Calculated properties

## cadmium zinc telluride Cd2ZnTe3 (space group Imm2), temperature: 300, grain: 50
r²SCAN results
r2SCAN Boltzmann-transport lattice thermal conductivity κ_l along the best-conducting direction at room temperature: 5.22 W/(m K)
r2SCAN-BTE orientationally averaged lattice thermal conductivity at room temperature in the isotopically pure limit: 5.02 W/(m K)
τ_4ph⁻¹/τ_tot⁻¹ for heat-carrying modes (r2SCAN-BTE, T = 300 K): 21.0 %
mean free path above which phonons carry half of the heat at room temperature (Boltzmann transport, r²SCAN): 143.9 nm
r2SCAN phonon thermal conductivity in the a direction at room temperature from Boltzmann transport theory: 5.22 W/(m K)
κ_ph(300 K) parallel to b from the Peierls–Boltzmann equation at the r²SCAN level: 4.69 W/(m K)

## ordered Mg0.25Hg0.25Zn0.5Se (space group I-42m)
r²SCAN results
r2SCAN Boltzmann-transport lattice thermal conductivity κ_l along the best-conducting direction at room temperature: 2.85 W/(m K)

## MgHg3S4 (space group P-43m)
r²SCAN results
r2SCAN Boltzmann-transport lattice thermal conductivity κ_l along the best-conducting direction at room temperature: 0.63 W/(m K)

## chalcopyrite AgAlS2 (space group I-42d)
r2SCAN+rVV10 results
r2SCAN Boltzmann-transport lattice thermal conductivity κ_l along the best-conducting direction at room temperature: 1.17 W/(m K)

## SrGa2S4 (space group Cccm)
r²SCAN results
r2SCAN Boltzmann-transport lattice thermal conductivity κ_l along the best-conducting direction at room temperature: 6.51 W/(m K)

## gallium bismuth arsenide Ga8BiAs7 (space group F-43m)
r²SCAN results
r2SCAN Boltzmann-transport lattice thermal conductivity κ_l along the best-conducting direction at room temperature: 18.58 W/(m K)

## chalcopyrite AgAlTe2
r²SCAN results
r2SCAN Boltzmann-transport lattice thermal conductivity κ_l along the best-conducting direction at room temperature: 1.67 W/(m K)

## indium aluminum nitride InAl2N3 (space group Cmc21)
r²SCAN results
r2SCAN Boltzmann-transport lattice thermal conductivity κ_l along the best-conducting direction at room temperature: 65.11 W/(m K)
relative increase in r²SCAN κ_lat at room temperature on removing phonon-isotope scattering: 0.31 %

## beta-Li2SO4 (space group P21/c)
r2SCAN+rVV10 results
r2SCAN Boltzmann-transport lattice thermal conductivity κ_l along the best-conducting direction at room temperature: 3.45 W/(m K)

## ordered CuGa0.5Al0.5TeS (space group C2)
r²SCAN results
r2SCAN Boltzmann-transport lattice thermal conductivity κ_l along the best-conducting direction at room temperature: 5.36 W/(m K)

## BeHgSi2As4 (space group I-4)
r²SCAN results
r2SCAN Boltzmann-transport lattice thermal conductivity κ_l along the best-conducting direction at room temperature: 9.72 W/(m K)

## sodium zinc sulfide Na2ZnS2 (space group Ibam)
r²SCAN results
r2SCAN Boltzmann-transport lattice thermal conductivity κ_l along the best-conducting direction at room temperature: 1.75 W/(m K)

## titanium molybdenum nitride TiMoN2 (space group P63/mmc), temperature: 300
r²SCAN results
remark: without scattering by electrons; metallic, and in good metals electrons carry most of the heat; the lattice part leaves out scattering by electrons, so may be too high
r2SCAN Boltzmann-transport lattice thermal conductivity κ_l along the best-conducting direction at room temperature: 51.97 W/(m K)
r2SCAN-BTE orientationally averaged lattice thermal conductivity at room temperature in the isotopically pure limit: 50.58 W/(m K)
r2SCAN phonon thermal conductivity in the a direction at room temperature from Boltzmann transport theory: 51.97 W/(m K)
κ_ph(300 K) parallel to b from the Peierls–Boltzmann equation at the r²SCAN level: 51.97 W/(m K)
lattice contribution to the c-axis thermal conductivity at room temperature from Boltzmann transport theory at the r2SCAN level: 33.77 W/(m K)

## Zn3Se2S (space group Cc)
r²SCAN results
r2SCAN Boltzmann-transport lattice thermal conductivity κ_l along the best-conducting direction at room temperature: 15.57 W/(m K)

## ordered Ta0.5Nb0.5O2 (space group C2/m)
r²SCAN results
r2SCAN Boltzmann-transport lattice thermal conductivity κ_l along the best-conducting direction at room temperature: 14.74 W/(m K)

## Na2MgSiO4 (space group Pc)
r²SCAN results
r2SCAN Boltzmann-transport lattice thermal conductivity κ_l along the best-conducting direction at room temperature: 7.38 W/(m K)

## α-quartz-type GaAsO4 (space group P3121)
r²SCAN results
r2SCAN Boltzmann-transport lattice thermal conductivity κ_l along the best-conducting direction at room temperature: 5.96 W/(m K)

## ordered Mg0.5Cd0.25Zn0.25S (space group Pmn21), temperature: 300
r2SCAN+rVV10 results
r2SCAN Boltzmann-transport lattice thermal conductivity κ_l along the best-conducting direction at room temperature: 9.20 W/(m K)
r2SCAN-BTE orientationally averaged lattice thermal conductivity at room temperature in the isotopically pure limit: 7.86 W/(m K)
τ_4ph⁻¹/τ_tot⁻¹ for heat-carrying modes (r2SCAN-BTE, T = 300 K): 10.8 %
mean free path above which phonons carry half of the heat at room temperature (Boltzmann transport, r²SCAN): 159.1 nm
r2SCAN phonon thermal conductivity in the a direction at room temperature from Boltzmann transport theory: 9.20 W/(m K)
κ_ph(300 K) parallel to b from the Peierls–Boltzmann equation at the r²SCAN level: 6.26 W/(m K)

## Mg2GaAsN4 (space group Pmn21)
r²SCAN results
r2SCAN Boltzmann-transport lattice thermal conductivity κ_l along the best-conducting direction at room temperature: 66.56 W/(m K)

## trirutile-type Al2TeO6
r²SCAN results
r2SCAN Boltzmann-transport lattice thermal conductivity κ_l along the best-conducting direction at room temperature: 35.64 W/(m K)

## Cu2ZnSiTeSe3 (space group Cm)
r2SCAN+rVV10 results
r2SCAN Boltzmann-transport lattice thermal conductivity κ_l along the best-conducting direction at room temperature: 6.15 W/(m K)

## lithium magnesium tin sulfide Li2MgSnS4 (space group I-4)
r²SCAN results
r2SCAN Boltzmann-transport lattice thermal conductivity κ_l along the best-conducting direction at room temperature: 10.96 W/(m K)
relative increase in r²SCAN κ_lat at room temperature on removing phonon-isotope scattering: 4.4 %

## ZnPo (space group F-43m)
r²SCAN results
r2SCAN Boltzmann-transport lattice thermal conductivity κ_l along the best-conducting direction at room temperature: 10.38 W/(m K)

## zinc gallium aluminum sulfide ZnGaAlS4 (space group I-4)
r2SCAN+rVV10 results
r2SCAN Boltzmann-transport lattice thermal conductivity κ_l along the best-conducting direction at room temperature: 15.06 W/(m K)

## copper magnesium indium telluride CuMgInTe3 (space group C2221), temperature: 300
r²SCAN results
r2SCAN Boltzmann-transport lattice thermal conductivity κ_l along the best-conducting direction at room temperature: 7.17 W/(m K)
r2SCAN-BTE orientationally averaged lattice thermal conductivity at room temperature in the isotopically pure limit: 6.50 W/(m K)
τ_4ph⁻¹/τ_tot⁻¹ for heat-carrying modes (r2SCAN-BTE, T = 300 K): 16.8 %
mean free path above which phonons carry half of the heat at room temperature (Boltzmann transport, r²SCAN): 158.8 nm
r2SCAN phonon thermal conductivity in the a direction at room temperature from Boltzmann transport theory: 6.72 W/(m K)
κ_ph(300 K) parallel to b from the Peierls–Boltzmann equation at the r²SCAN level: 5.31 W/(m K)

## CdAl4As4S (space group R3m)
r²SCAN results
r2SCAN Boltzmann-transport lattice thermal conductivity κ_l along the best-conducting direction at room temperature: 25.65 W/(m K)

## PrGa3(BO3)4 (space group R32)
r²SCAN results
r2SCAN Boltzmann-transport lattice thermal conductivity κ_l along the best-conducting direction at room temperature: 5.29 W/(m K)
relative increase in r²SCAN κ_lat at room temperature on removing phonon-isotope scattering: 1.08 %

## WTeS (space group P-3m1)
r2SCAN+D4 results
r2SCAN Boltzmann-transport lattice thermal conductivity κ_l along the best-conducting direction at room temperature: 44.01 W/(m K)

## Cu2ZnSiSeS3 (space group Cm)
r2SCAN+rVV10 results
r2SCAN Boltzmann-transport lattice thermal conductivity κ_l along the best-conducting direction at room temperature: 7.77 W/(m K)

## ordered Mg0.2Zn0.8Se (space group I-4), temperature: 300
r²SCAN results
r2SCAN Boltzmann-transport lattice thermal conductivity κ_l along the best-conducting direction at room temperature: 13.17 W/(m K)
r2SCAN-BTE orientationally averaged lattice thermal conductivity at room temperature in the isotopically pure limit: 13.42 W/(m K)
τ_4ph⁻¹/τ_tot⁻¹ for heat-carrying modes (r2SCAN-BTE, T = 300 K): 13.5 %
mean free path above which phonons carry half of the heat at room temperature (Boltzmann transport, r²SCAN): 213.0 nm
r2SCAN phonon thermal conductivity in the a direction at room temperature from Boltzmann transport theory: 13.17 W/(m K)
κ_ph(300 K) parallel to b from the Peierls–Boltzmann equation at the r²SCAN level: 13.17 W/(m K)

## Cd5OS4 (space group I-4), temperature: 300
r²SCAN results
r2SCAN Boltzmann-transport lattice thermal conductivity κ_l along the best-conducting direction at room temperature: 7.13 W/(m K)
r2SCAN-BTE orientationally averaged lattice thermal conductivity at room temperature in the isotopically pure limit: 6.72 W/(m K)
τ_4ph⁻¹/τ_tot⁻¹ for heat-carrying modes (r2SCAN-BTE, T = 300 K): 22.0 %
mean free path above which phonons carry half of the heat at room temperature (Boltzmann transport, r²SCAN): 117.2 nm
r2SCAN phonon thermal conductivity in the a direction at room temperature from Boltzmann transport theory: 7.13 W/(m K)
κ_ph(300 K) parallel to b from the Peierls–Boltzmann equation at the r²SCAN level: 7.13 W/(m K)

## scheelite-type BaMoO4 (space group I41/a)
r²SCAN results
r2SCAN Boltzmann-transport lattice thermal conductivity κ_l along the best-conducting direction at room temperature: 2.76 W/(m K)